r2SCAN gives rhombohedral TlInP2 in R3m an average volume per atom of 26.6 A^3/atom.

r2SCAN+U, scaled to measurement predicts that monoclinic Ca3ScAlSiS8 in Pc has a photoluminescence (PL) emission energy of divalent manganese from r2SCAN with a Hubbard U correction of 1.61 eV.

r2SCAN+rVV10 predicts that rhombohedral Sc2BiSb in R-3m has a net spin moment of 0.00 Bohr magnetons per atom.

r2SCAN predicts that monoclinic MoO3 in Pc has an enthalpy of formation of -2.04 eV/atom. In the lab, MoO3 (Pnma) shows a formation enthalpy of -180 kcal/mol.

DD-RSH-CAM gives beta-SiC a calculated bandgap energy of 2.46 eV. When SiC (F-43m) is measured, the band gap is 2.2 eV (β (cubic, diamond-type)).

r2SCAN gives orthorhombic W2SiB2 in Pmmn a net spin moment of 0.00 Bohr magnetons per atom.

r2SCAN+rVV10 predicts that PdAuBi3 in Pm has a net spin moment of 0.00 Bohr magnetons per atom.

r2SCAN+rVV10 predicts that the (0 0 1) surface plane of tetragonal CuAlS2 in P-4m2 has a surface energy σ of 0.63 J/m².

HSEsol predicts that Y7Cu16Sc8GaTe32 in P1 has a net spin moment of 0.00 Bohr magnetons per atom.

r2SCAN gives triclinic Y4Hf3O12 in P-1 an enthalpy of formation of -3.88 eV/atom.

r2SCAN gives monoclinic Cr3Te4 a net spin moment of 1.43 Bohr magnetons per atom. When it is measured, the saturation moment per atom is 0.986 μB (monoclinic).

r2SCAN+rVV10 predicts that orthorhombic CuAl3PN5 in C222_1 has a K_0 of 221 GPa.